Simulation summary

Task: estimate the PBE0-D3(BJ) result for the gas-phase reaction Hf(iBu)(NMe2)3 → HfH(NMe2)3 + Me2C=CH2.
Answer: absolute wavenumber of the transition state's imaginary normal mode 196 cm⁻¹, length of the C-H bond being cleaved at the first-order saddle point 1.933 Å, length of the Hf-C bond being cleaved at the first-order saddle point 2.502 Å and transition-state Hf-H bond length (bond being formed) 1.897 Å